Calculated properties

r²SCAN gives Zr3Co6Si5 (Pmmn) a magnetization M of 0.21 μ_B/atom.
r2SCAN+U predicts that Cs2NpO4 (I4/mmm) has a magnetization M of 0.00 μ_B/atom.
r²SCAN gives NaEuPS4 (P2_1/m) a magnetization M of 1.00 μ_B/atom.
r²SCAN predicts that AmSeS (P2_1/c) has a magnetization M of 2.06 μ_B/atom.
r²SCAN predicts that La3PtSi3 (Imm2) has a magnetization M of 0.09 μ_B/atom.
r²SCAN predicts that La2Ni3Cu (Fmmm) has a magnetization M of 0.00 μ_B/atom.
r²SCAN gives Fr2LiMnH6 (P-3m1) a magnetization M of 0.00 μ_B/atom.
r2SCAN+U gives NiPa2O6 (Pnnm) a magnetization M of 0.00 μ_B/atom.